DFT results

Within DFT-r2SCAN, interstitial O atom in the vicinity of the a-HfO₂/a-In₃GaZn₂O₈ interface (layer: amorphous HfO₂, distance from interface 1: 5.9 Å, bonded atoms: 2 Hf + 1 O (charge +2), 3 Hf (charge -2)) (remark: one site in one model; a metastable level in HSE06; includes a wider rearrangement of the stack; the defect moves or rebonds away from this site; not converged with the cell's size; the same calculation in HSE06 missed its lab check) is found to have an ε(+2/+1) − E_VBM, a-In₃GaZn₂O₈ of 0.97 eV.
Within HISS, interstitial O atom in the vicinity of the a-Al₂O₃/a-In₃GaZn₂O₈ interface (2.4 Å inside amorphous In₃GaZn₂O₈ from interface 1, 2×Ga + 1×O bonding in charge state +2, 2×Ga + 1×Zn in charge state -2) (remark: one site in one model; the defect moves or rebonds away from this site; not converged with the cell's size; its depth differs with its charge; the same calculation in HSE06 missed its lab check) is found to have an ε(0/-2) − E_VBM, a-In₃GaZn₂O₈ of 2.12 eV.